Relaxed structures from a DFT study of these cases:
- an O vacancy with added S near the interface of orthorhombic Hf0.5Zr0.5O2(100) on amorphous SiO2
- an O vacancy near the interface of orthorhombic Hf0.5Zr0.5O2(100) on amorphous SiO2

They can include metastable forms and reference structures, such as a clean host or a free molecule. Learned potentials proposed many of the starting structures, and made any amorphous part.

A periodic cell (Hf25O173SSi37Zr25, charge +3, net moment 1 μB), relaxed in HSE06:
261
Lattice="11.3069 0 0 0.0483 11.343 0 0 0 25.8547" pbc="T T T"
O 9.687 7.962 0.008
O 11.202 10.248 0.06
O 6.753 1.042 0.165
O 2.873 5.991 0.152
O 4.956 7.642 0.216
O 9.317 1.855 0.278
O 0.335 6.752 0.321
O 7.267 8.827 0.254
O 4.903 4.105 0.415
O 2.458 10.906 0.388
Zr 2.434 1.81 0.943
Zr 9.127 4.088 0.927
Hf 1.093 4.947 0.924
Hf 3.558 9.258 1.013
Zr 11.296 8.57 1.179
Hf 5.933 2.752 1.348
Zr 4.65 5.83 1.254
Zr 6.838 10.672 1.262
Hf 10.47 0.577 1.429
Hf 8.231 7.374 1.383
O 4.257 1.593 1.802
O 8.799 10.718 1.76
O 10.919 3.692 1.855
O 6.587 6.182 1.871
O 1.859 8.442 1.894
O 7.704 3.304 2.427
O 5.336 10.084 2.414
O 0.934 1.07 2.485
O 2.034 3.382 2.457
O 9.914 7.905 2.55
O 8.894 5.585 2.588
O 4.168 7.907 2.642
O 6.503 1.002 2.741
O 3.241 5.57 2.651
O 11.039 10.204 2.699
O 0.725 6.128 2.945
O 5.315 3.994 3.022
O 7.5 8.661 2.966
O 9.809 1.605 3.117
O 3.023 10.736 3.069
Zr 4.609 0.492 3.594
Zr 0.275 2.821 3.595
Zr 7.063 5.087 3.615
Zr 2.43 7.306 3.575
Zr 9.27 9.67 3.692
Hf 5.653 8.579 3.929
Hf 7.97 1.786 3.996
Hf 3.442 4.051 3.986
Hf 10.313 6.278 3.985
Hf 1.261 10.863 3.978
O 3.524 1.964 4.502
O 10.365 4.22 4.539
O 5.854 6.519 4.481
O 1.275 8.773 4.513
O 8.125 11.082 4.541
O 9.598 8.068 5.04
O 5.083 10.324 5.032
O 0.525 1.266 5.08
O 7.332 3.531 5.056
O 2.775 5.793 5.108
O 1.692 3.531 5.229
O 8.481 5.802 5.215
O 6.206 1.268 5.332
O 3.969 8.062 5.253
O 10.729 10.355 5.291
O 4.716 4.247 5.709
O 0.189 6.504 5.726
O 6.991 8.81 5.662
O 2.472 11.07 5.747
O 9.194 1.994 5.78
Zr 9.138 4.054 6.246
Zr 4.604 6.321 6.22
Zr 0.105 8.599 6.231
Zr 6.879 10.859 6.248
Zr 2.33 1.778 6.259
Hf 8.137 7.409 6.533
Hf 10.393 0.599 6.608
Hf 5.891 2.859 6.607
Hf 1.388 5.114 6.615
Hf 3.664 9.656 6.577
O 6.44 6.249 7.126
O 1.95 8.507 7.12
O 4.153 1.765 7.213
O 10.955 3.979 7.215
O 8.699 10.821 7.195
O 9.899 7.948 7.618
O 5.416 10.219 7.642
O 0.845 1.12 7.7
O 7.65 3.433 7.711
O 3.179 5.631 7.67
O 8.795 5.667 7.833
O 2.012 3.372 7.898
O 4.299 7.972 7.87
O 11.072 10.2 7.869
O 6.544 1.142 7.967
O 7.536 8.559 8.319
O 5.319 3.958 8.405
O 0.79 6.266 8.355
O 3.068 10.803 8.37
O 9.789 1.761 8.464
Zr 2.539 7.419 8.808
Zr 9.252 9.693 8.834
Zr 4.752 0.589 8.901
Zr 0.195 2.85 8.903
Zr 6.961 5.244 8.876
Hf 10.211 6.395 9.106
Hf 3.505 4.002 9.222
Hf 1.24 10.855 9.198
Hf 7.902 1.986 9.276
Hf 5.73 8.69 9.258
O 5.689 6.6 9.718
O 1.306 8.789 9.655
O 10.484 4.391 9.913
O 3.605 1.935 9.975
O 8.397 11.318 9.977
O 2.77 5.771 10.198
O 9.623 8.109 10.182
O 5.197 10.444 10.236
O 0.543 1.22 10.348
O 7.34 3.745 10.395
O 8.451 5.982 10.399
O 10.768 10.319 10.44
O 1.701 3.449 10.502
O 6.258 1.459 10.617
O 3.883 8.153 10.617
O 7.055 8.979 10.917
O 4.661 4.292 11.038
O 0.034 6.549 11.026
O 9.168 2.3 11.135
O 2.439 10.902 11.093
Zr 0.159 8.552 11.319
Hf 9.777 0.463 11.431
Zr 4.476 6.352 11.444
Zr 2.286 1.573 11.484
Zr 9.082 4.35 11.502
Hf 1.265 5.111 11.503
Zr 6.683 10.979 11.685
Hf 8.243 7.632 11.821
Hf 6.01 3.068 12.06
O 6.418 6.394 12.14
Hf 3.413 9.447 12.321
O 1.714 8.471 12.403
O 10.972 4.061 12.527
O 8.426 11.103 12.565
O 2.545 5.987 12.801
O 9.873 8.72 12.753
O 8.881 5.932 13.001
O 3.449 1.077 13.061
O 6.077 1.297 13.112
O 5.146 10.445 13.087
O 7.58 3.89 13.172
O 4.595 7.624 13.217
O 1.953 3.402 13.292
O 10.808 11.095 13.288
O 4.649 3.474 13.497
O 7.272 8.318 13.505
S 0.968 0.351 13.55
Si 6.132 7.219 13.574
Si 4.798 0.558 13.825
Si 0.436 3.817 13.928
Si 7.917 5.213 14.144
Si 10.209 9.61 14.072
Si 3.324 3.562 14.349
O 2.899 9.757 14.272
Si 2.186 6.053 14.434
O 0.711 5.298 14.516
O 6.572 6.032 14.612
O 11.122 2.612 14.734
O 0.278 9.084 14.662
O 3.229 5.011 15.062
O 2.176 7.42 15.219
Si 1.826 9.006 15.196
O 9.092 9.731 15.196
O 4.778 0.739 15.436
O 2.921 2.458 15.455
O 8.815 5.015 15.459
O 0.187 0.358 16.094
Si 10.993 1.878 16.197
Si 4.116 1.898 16.409
O 9.488 7.423 16.38
O 9.424 1.84 16.5
O 5.063 3.214 16.563
Si 9.135 8.986 16.674
O 1.688 9.618 16.694
Si 9.394 5.851 16.755
O 0.519 2.768 17.239
O 10.787 5.14 17.156
Si 0.46 10.538 17.226
O 7.461 3.192 17.419
O 7.715 9.14 17.45
O 10.386 9.694 17.426
Si 5.987 3.661 17.823
O 3.631 1.455 17.883
Si 8.678 2.274 17.871
O 8.525 5.675 18.07
Si 11.083 3.889 18.159
O 6.01 5.234 18.218
O 0.742 0.025 18.562
O 8.174 0.951 18.616
O 9.746 3.155 18.722
Si 7.015 8.949 18.937
O 5.507 2.777 19.075
Si 7.278 5.873 19.051
O 5.402 9.066 19.186
Si 4.204 1.876 19.372
O 0.721 4.322 19.353
O 7.292 7.434 19.387
O 1.272 6.899 19.695
O 7.711 10.041 19.892
Si 8.427 0.11 19.973
Si 0.271 10.936 20.04
O 4.659 0.551 20.139
O 0.521 9.361 20.057
O 10.026 11.211 20.186
O 3.256 2.688 20.414
O 7.456 5.066 20.43
Si 1.181 5.442 20.393
O 3.041 8.749 20.432
Si 1.517 8.235 20.58
Si 4.642 8.808 20.619
O 2.646 5.131 20.959
O 0.974 0.411 21.182
O 7.941 1.004 21.194
O 5.08 4.353 21.248
O 5.149 7.456 21.353
Si 3.562 3.922 21.456
Si 4.675 0.177 21.72
Si 6.583 4.633 21.721
O 0.179 5.511 21.664
O 5.041 9.951 21.698
O 1.03 7.942 22.101
O 7.219 3.293 22.329
O 3.261 0.44 22.397
Si 7.225 1.694 22.426
O 5.744 1.067 22.538
Si 1.689 0.636 22.591
O 6.503 5.804 22.835
Si 0.433 6.614 22.826
Si 5.455 7.036 22.884
O 3.35 3.667 23.048
O 1.378 2.104 23.196
O 4.092 6.68 23.664
O 10.385 6.741 23.688
O 6.164 8.237 23.734
O 1.244 10.89 23.698
O 8.087 1.376 23.77
O 1.599 6.211 23.859
Si 2.503 2.83 24.139
Si 2.819 6.926 24.651
O 3.316 1.727 24.987
O 2.654 8.451 25.174
Si 5.893 8.671 25.239
Si 7.943 1.875 25.269
Si 10.189 6.417 25.269
Si 1.15 11.076 25.274
O 1.872 3.552 25.509
O 10.686 4.769 25.529
O 7.456 3.374 25.651
O 5.22 10.089 25.65
O 0.604 1.196 25.813
O 8.65 5.869 25.834

A periodic cell (Hf25O173SSi37Zr25, charge -2), relaxed in HSE06:
261
Lattice="11.3069 0 0 0.0483 11.343 0 0 0 25.8547" pbc="T T T"
O 9.691 7.975 0.032
O 11.206 10.235 0.043
O 6.751 1.044 0.177
O 2.897 6 0.156
O 4.972 7.62 0.22
O 7.274 8.845 0.238
O 9.319 1.872 0.263
O 0.363 6.788 0.32
O 4.911 4.133 0.398
O 2.449 10.928 0.385
Zr 2.406 1.82 0.985
Zr 9.114 4.119 0.967
Hf 1.109 4.99 1.012
Hf 3.564 9.323 1.116
Zr 11.294 8.588 1.222
Zr 4.65 5.831 1.32
Zr 6.844 10.671 1.302
Hf 5.902 2.774 1.374
Hf 8.219 7.387 1.404
Hf 10.45 0.597 1.451
O 8.797 10.744 1.734
O 4.239 1.602 1.782
O 10.912 3.69 1.838
O 6.598 6.189 1.863
O 1.857 8.457 1.891
O 7.681 3.304 2.434
O 2 3.38 2.45
O 5.308 10.057 2.391
O 0.93 1.073 2.458
O 3.154 5.554 2.624
O 8.894 5.596 2.565
O 4.143 7.878 2.636
O 9.893 7.918 2.56
O 11.03 10.218 2.685
O 6.461 0.996 2.753
O 0.684 6.152 2.92
O 7.48 8.697 2.924
O 5.278 4.042 2.978
O 3.019 10.713 2.999
O 9.782 1.611 3.102
Zr 4.607 0.472 3.65
Zr 0.241 2.842 3.63
Zr 2.417 7.31 3.626
Zr 7.067 5.103 3.663
Zr 9.283 9.669 3.749
Hf 3.423 4.055 4.013
Hf 10.277 6.32 4.038
Hf 5.655 8.548 3.953
Hf 1.26 10.872 3.982
Hf 7.925 1.762 4.064
O 3.519 1.971 4.44
O 5.773 6.482 4.41
O 10.36 4.258 4.505
O 1.266 8.793 4.502
O 8.097 11.05 4.526
O 0.538 1.283 5.018
O 5.075 10.289 4.985
O 7.291 3.538 5.059
O 2.741 5.79 5.096
O 9.624 8.11 5.053
O 1.689 3.536 5.215
O 8.455 5.842 5.175
O 3.929 8.046 5.224
O 10.748 10.395 5.258
O 6.235 1.229 5.386
O 6.947 8.726 5.622
O 9.214 2.028 5.712
O 4.662 4.21 5.689
O 0.188 6.527 5.704
O 2.498 11.098 5.676
Zr 2.326 1.809 6.285
Zr 9.112 4.077 6.263
Zr 4.543 6.299 6.255
Zr 0.057 8.625 6.266
Zr 6.908 10.722 6.361
Hf 10.416 0.677 6.6
Hf 3.621 9.652 6.574
Hf 5.866 2.85 6.677
Hf 1.335 5.123 6.668
Hf 8.028 7.36 6.774
O 6.387 6.126 7.01
O 10.981 3.902 7.127
O 1.914 8.516 7.111
O 8.774 10.974 7.133
O 4.137 1.732 7.157
O 0.863 1.144 7.612
O 5.29 10.294 7.553
O 7.639 3.408 7.723
O 8.927 5.553 7.725
O 3.123 5.664 7.675
O 9.853 7.995 7.682
O 4.285 7.965 7.833
O 11.088 10.227 7.787
O 2.003 3.403 7.929
O 6.521 1.139 8.021
O 7.441 9.108 8.078
O 0.721 6.276 8.325
O 3.031 10.803 8.335
O 9.786 1.761 8.448
O 5.228 3.958 8.377
Zr 9.265 9.814 8.809
Zr 4.727 0.586 8.913
Zr 7.008 5.31 8.866
Zr 2.499 7.435 8.861
Zr 0.181 2.897 8.952
Hf 10.131 6.441 9.164
Hf 5.8 8.574 9.237
Hf 1.229 10.865 9.166
Hf 7.906 1.967 9.344
Hf 3.463 4.05 9.309
O 5.583 6.543 9.682
O 1.237 8.799 9.657
O 10.323 4.331 9.839
O 3.545 1.976 9.896
O 8.314 11.296 10.002
O 0.664 1.258 10.142
O 2.719 5.836 10.241
O 9.545 8.211 10.23
O 5.22 10.408 10.152
O 10.73 10.405 10.306
O 8.476 5.93 10.442
O 7.299 3.714 10.467
O 3.86 8.198 10.548
O 6.171 1.445 10.641
O 1.626 3.567 10.63
O 6.999 8.89 10.913
O 11.303 6.562 10.969
O 4.611 4.267 11.077
O 2.389 10.91 11.095
O 9.142 2.192 11.169
Zr 4.455 6.397 11.425
Zr 0.076 8.643 11.386
Zr 2.25 1.641 11.458
Zr 9.065 4.246 11.516
Hf 9.79 0.333 11.608
Zr 6.653 10.945 11.628
Hf 1.248 5.301 11.819
Hf 8.232 7.523 11.811
Hf 5.929 3.067 12.107
O 6.382 6.342 12.154
Hf 3.325 9.475 12.249
O 1.752 8.283 12.304
O 10.912 4.006 12.521
O 8.341 11.004 12.598
O 2.978 5.919 12.816
O 10.798 10.162 12.804
O 3.56 1.244 12.928
O 9.9 8.007 12.914
O 8.771 5.772 12.997
O 5.071 10.475 13.032
S 0.358 1.096 13.161
O 6.134 1.289 13.156
O 4.639 7.766 13.172
O 1.977 3.481 13.272
O 7.477 3.783 13.295
O 7.293 8.274 13.504
Si 0.381 3.082 13.579
O 4.649 3.575 13.649
Si 6.113 7.227 13.552
Si 4.791 0.597 13.753
O 0.79 5.894 13.778
Si 10.263 9.175 13.979
O 2.669 9.951 14.123
Si 7.82 5.151 14.162
Si 2.26 6.225 14.304
Si 3.248 3.668 14.381
O 6.502 6.036 14.626
O 0.265 8.821 14.833
O 11.242 3.12 15.103
Si 1.842 9.04 15.139
O 9.147 9.555 15.095
O 2.953 5.042 15.178
O 2.49 7.552 15.179
O 4.723 0.737 15.391
O 2.889 2.506 15.471
O 8.714 5.051 15.517
O 0.377 0.492 16.053
Si 4.097 1.909 16.348
Si 11.143 1.991 16.261
O 9.561 7.409 16.53
O 9.56 1.825 16.575
O 5.088 3.194 16.559
Si 9.212 8.994 16.619
O 1.756 9.683 16.654
Si 9.408 5.821 16.765
Si 0.53 10.62 17.135
O 10.793 5.083 17.171
O 10.42 9.818 17.344
O 7.496 3.144 17.407
O 7.787 9.184 17.43
O 0.585 2.709 17.5
Si 6.023 3.628 17.794
O 3.648 1.475 17.857
Si 8.735 2.264 17.883
O 8.581 5.627 18.123
Si 11.081 3.891 18.238
O 6.05 5.204 18.201
O 0.789 0.032 18.539
O 8.187 0.956 18.64
O 9.725 3.171 18.801
Si 7.072 8.965 18.893
Si 7.302 5.864 19.031
O 5.534 2.778 19.075
O 5.457 9.106 19.183
Si 4.208 1.896 19.337
O 7.296 7.436 19.323
O 0.667 4.395 19.447
O 1.342 6.947 19.741
O 7.776 10.021 19.893
Si 8.463 0.107 19.98
Si 0.315 10.969 20.006
O 4.635 0.564 20.118
O 0.562 9.393 20.068
O 10.068 11.238 20.186
O 3.273 2.712 20.399
O 7.45 5.113 20.445
Si 1.2 5.5 20.448
O 3.095 8.808 20.462
Si 1.568 8.291 20.614
Si 4.705 8.852 20.622
O 2.664 5.143 20.986
O 1.001 0.443 21.168
O 7.958 0.965 21.226
O 5.091 4.348 21.269
O 5.199 7.498 21.36
Si 3.569 3.921 21.476
Si 4.677 0.217 21.703
Si 6.591 4.654 21.729
O 0.2 5.599 21.711
O 5.112 10.004 21.688
O 1.062 8.017 22.13
O 7.267 3.312 22.293
O 3.263 0.434 22.389
Si 7.239 1.713 22.429
O 5.729 1.147 22.495
Si 1.692 0.661 22.598
O 6.509 5.823 22.842
Si 0.465 6.694 22.879
Si 5.467 7.066 22.905
O 3.351 3.664 23.058
O 1.381 2.138 23.175
O 4.097 6.7 23.647
O 10.408 6.804 23.717
O 6.164 8.267 23.748
O 1.236 10.919 23.693
O 8.06 1.395 23.784
O 1.642 6.271 23.868
Si 2.488 2.849 24.176
Si 2.859 6.97 24.697
O 3.29 1.724 24.98
O 2.701 8.493 25.182
Si 7.929 1.891 25.3
Si 10.203 6.441 25.305
Si 5.879 8.681 25.272
Si 1.141 11.088 25.286
O 1.867 3.579 25.526
O 7.446 3.392 25.65
O 10.696 4.808 25.558
O 5.209 10.099 25.659
O 0.584 1.208 25.793
O 8.648 5.887 25.817

A periodic cell (Hf25O173SSi37Zr25, charge +4, net moment 2 μB), relaxed in HSE06:
261
Lattice="11.3069 0 0 0.0483 11.343 0 0 0 25.8547" pbc="T T T"
O 9.681 7.958 -0.002
O 2.86 5.997 0.122
O 11.195 10.252 0.062
O 6.748 1.044 0.168
O 4.953 7.651 0.211
O 9.312 1.855 0.281
O 0.333 6.754 0.298
O 7.266 8.834 0.261
O 4.893 4.102 0.417
O 2.452 10.912 0.382
Zr 2.433 1.812 0.931
Zr 9.122 4.085 0.918
Hf 1.089 4.949 0.907
Hf 3.552 9.259 0.992
Zr 4.639 5.837 1.229
Zr 11.288 8.567 1.167
Hf 5.931 2.752 1.344
Zr 6.832 10.675 1.261
Hf 10.467 0.578 1.428
Hf 8.225 7.371 1.375
O 4.251 1.596 1.808
O 8.793 10.723 1.767
O 10.915 3.699 1.856
O 6.576 6.181 1.866
O 1.854 8.447 1.883
O 7.7 3.307 2.427
O 5.331 10.095 2.42
O 0.927 1.075 2.491
O 2.033 3.383 2.456
O 9.906 7.908 2.542
O 3.236 5.576 2.635
O 8.887 5.586 2.587
O 4.164 7.915 2.636
O 6.502 1.008 2.747
O 11.036 10.205 2.7
O 0.718 6.139 2.939
O 5.312 3.988 3.03
O 7.493 8.661 2.969
O 9.806 1.609 3.124
O 3.016 10.746 3.087
Zr 4.604 0.499 3.591
Zr 0.272 2.825 3.587
Zr 7.054 5.088 3.604
Zr 2.424 7.313 3.558
Zr 9.262 9.675 3.681
Hf 5.644 8.586 3.923
Hf 7.967 1.79 3.994
Hf 3.438 4.057 3.972
Hf 10.306 6.283 3.975
Hf 1.252 10.871 3.979
O 3.522 1.969 4.519
O 10.364 4.225 4.547
O 5.847 6.524 4.481
O 1.268 8.778 4.511
O 8.121 11.086 4.548
O 9.594 8.073 5.036
O 5.078 10.332 5.044
O 0.523 1.275 5.099
O 7.332 3.535 5.06
O 2.773 5.798 5.098
O 1.687 3.538 5.226
O 8.473 5.808 5.213
O 6.202 1.273 5.34
O 3.962 8.071 5.253
O 10.72 10.364 5.297
O 4.71 4.25 5.713
O 0.181 6.508 5.725
O 6.984 8.816 5.667
O 9.191 1.997 5.796
O 2.46 11.076 5.766
Zr 9.134 4.061 6.237
Zr 4.605 6.325 6.203
Zr 0.099 8.604 6.218
Zr 6.879 10.864 6.241
Zr 2.331 1.786 6.255
Hf 8.133 7.413 6.522
Hf 10.395 0.604 6.61
Hf 5.888 2.865 6.604
Hf 1.383 5.118 6.598
Hf 3.66 9.662 6.574
O 6.436 6.256 7.129
O 1.944 8.512 7.115
O 4.149 1.77 7.24
O 10.947 3.983 7.235
O 8.696 10.835 7.207
O 9.893 7.96 7.617
O 0.843 1.131 7.739
O 7.649 3.438 7.717
O 3.173 5.636 7.661
O 5.415 10.228 7.666
O 8.794 5.672 7.834
O 2.013 3.38 7.891
O 4.294 7.98 7.872
O 11.073 10.209 7.88
O 6.543 1.146 7.978
O 7.532 8.565 8.322
O 5.323 3.97 8.406
O 0.786 6.275 8.353
O 3.062 10.805 8.393
O 9.792 1.764 8.504
Zr 2.525 7.429 8.786
Zr 9.248 9.698 8.827
Zr 4.755 0.582 8.901
Zr 0.193 2.866 8.905
Zr 6.959 5.252 8.868
Hf 10.207 6.412 9.098
Hf 3.503 4.03 9.193
Hf 1.228 10.884 9.206
Hf 7.894 1.996 9.276
Hf 5.728 8.696 9.253
O 5.683 6.612 9.722
O 1.319 8.814 9.664
O 3.618 1.94 9.995
O 10.524 4.416 9.954
O 8.392 11.324 10.002
O 2.779 5.784 10.182
O 9.618 8.123 10.181
O 5.152 10.437 10.292
O 7.339 3.752 10.399
O 8.455 5.983 10.399
O 0.536 1.246 10.451
O 1.722 3.461 10.478
O 10.772 10.334 10.451
O 6.264 1.447 10.628
O 3.87 8.165 10.614
O 7.053 8.996 10.909
O 4.659 4.293 11.042
O 0.043 6.59 11.008
O 2.431 10.94 11.11
O 9.157 2.314 11.165
Zr 0.167 8.572 11.315
Hf 9.764 0.476 11.424
Zr 4.471 6.341 11.441
Zr 2.34 1.634 11.477
Zr 9.08 4.361 11.519
Hf 1.24 5.122 11.454
Zr 6.694 10.97 11.705
Hf 8.23 7.628 11.803
Hf 6.023 3.063 12.057
O 6.405 6.402 12.139
Hf 3.442 9.475 12.191
O 1.728 8.554 12.417
O 10.989 4.113 12.542
O 8.455 11.092 12.59
O 9.858 8.694 12.738
O 2.505 6.009 12.771
O 8.87 5.945 13.006
O 3.454 1.087 13.068
O 6.091 1.273 13.117
O 5.098 10.433 13.113
O 7.576 3.902 13.179
O 4.577 7.645 13.21
O 1.973 3.399 13.283
O 10.862 11.033 13.371
O 4.668 3.451 13.492
O 7.253 8.341 13.478
Si 6.118 7.239 13.568
S 1.045 0.102 13.654
Si 4.8 0.565 13.834
Si 0.465 3.836 13.931
Si 10.146 9.537 14.083
Si 7.906 5.229 14.155
Si 3.347 3.568 14.345
O 2.691 9.944 14.305
Si 2.213 6.065 14.412
O 0.754 5.295 14.565
O 6.564 6.059 14.61
O 11.141 2.595 14.679
O 0.19 8.967 14.713
O 3.285 5.04 15.015
O 2.254 7.461 15.168
Si 1.732 8.982 15.242
O 9.021 9.697 15.184
O 4.766 0.732 15.443
O 2.941 2.483 15.466
O 8.8 5.028 15.472
O 0.282 0.35 16.006
Si 11.04 1.879 16.149
Si 4.13 1.903 16.423
O 9.465 7.425 16.423
O 9.485 1.773 16.49
O 5.107 3.191 16.573
Si 9.076 8.984 16.681
O 1.614 9.576 16.741
Si 9.395 5.843 16.778
O 10.803 5.136 17.136
O 0.565 2.783 17.174
Si 0.409 10.557 17.229
O 7.508 3.115 17.431
O 7.662 9.143 17.448
O 10.316 9.755 17.391
Si 6.04 3.607 17.84
O 3.631 1.457 17.889
Si 8.744 2.214 17.87
Si 11.125 3.881 18.128
O 8.563 5.631 18.108
O 6.058 5.178 18.232
O 0.603 0.124 18.528
O 8.288 0.882 18.623
O 9.81 3.116 18.695
Si 6.99 8.929 18.946
O 5.545 2.72 19.084
Si 7.303 5.845 19.074
O 5.382 9.038 19.197
O 0.764 4.309 19.322
Si 4.216 1.857 19.383
O 7.296 7.414 19.365
O 1.282 6.884 19.664
O 0.63 9.389 19.898
O 7.69 10.017 19.902
Si 8.447 0.06 20.006
Si 0.267 10.938 20.03
O 4.634 0.516 20.142
O 10.023 11.088 20.308
O 3.277 2.686 20.417
Si 1.199 5.432 20.374
O 7.481 5.066 20.465
Si 1.514 8.227 20.539
O 3.054 8.695 20.485
Si 4.652 8.778 20.645
O 2.66 5.132 20.952
O 1.006 0.4 21.156
O 7.939 1.001 21.181
O 5.098 4.351 21.248
O 5.196 7.433 21.361
Si 3.579 3.925 21.454
O 0.184 5.508 21.635
Si 4.674 0.153 21.727
Si 6.596 4.621 21.744
O 5.05 9.929 21.714
O 0.914 7.983 22.029
O 7.224 3.275 22.345
O 3.265 0.417 22.416
Si 7.227 1.676 22.426
O 5.745 1.052 22.532
Si 1.694 0.627 22.582
Si 0.399 6.635 22.783
O 6.511 5.779 22.872
Si 5.477 7.022 22.897
O 3.355 3.674 23.046
O 1.386 2.099 23.181
O 4.1 6.687 23.664
O 10.362 6.726 23.668
O 6.185 8.229 23.741
O 1.225 10.893 23.691
O 8.085 1.353 23.773
O 1.592 6.276 23.801
Si 2.505 2.831 24.127
Si 2.812 6.942 24.625
O 3.318 1.734 24.985
O 2.655 8.464 25.161
Si 5.897 8.677 25.236
Si 7.939 1.87 25.265
Si 10.181 6.415 25.252
Si 1.141 11.08 25.268
O 1.866 3.554 25.496
O 10.681 4.767 25.522
O 7.451 3.37 25.647
O 5.222 10.094 25.648
O 0.599 1.2 25.814
O 8.644 5.866 25.83
